Calculated properties

CoNiAl2 (space group P4/mmm) by r²SCAN (remark: without LO-TO splitting) → highest-frequency Γ mode without LO–TO splitting 380 1/cm
LaYO3 (space group P21/m) by MACE-MPA-0 (machine-learned potential) → cell volume per atom 19.0 A^3/atom
Mo4W2TaNb (space group P4/mmm) by r²SCAN → crystallographic density Dx 13.16 g/cm^3, ⟨dNN⟩ 2.759 Å, cell length a 4.505 Å, cell parameter along the c axis 6.375 Å, Nb-site bond length averaged over the 8 nearest neighbours 2.758 Å
ScLuTe2BrCl (space group Pmm2), -1.5% (001) biaxial strain by r²SCAN+rVV10 → strain energy Es 4.890 meV atom⁻¹, mean in-plane stress (negative in compression) -1.544 GPa
SnPbO3 (space group R3) by GGA-PBEsol → total (electronic + ionic) dielectric constant 11.5; vs experimental value: SnPbO3 (phase not stated): static permittivity = 12 (ceramic, 293 K, at 1 MHz)
InRu2Zr (space group Cmmm) by N12 → cell volume per atom 16.7 A^3/atom
Bi2O2Se (space group I4/mmm), +0.5% uniaxial strain along [001] by TM → theoretical smallest direct gap 1.541 eV
Mg2SeS (space group P3m1), superlattice with a 3 + 3 repeat by r²SCAN → crystallographic density Dx 2.724 g/cm^3, ⟨dNN⟩ 2.488 Å, cell length a 4.118 Å, cell parameter along the c axis 19.88 Å, average nearest-neighbor distance around Se (CN = 4) 2.549 Å, average nearest-neighbor distance around S (CN = 4) 2.473 Å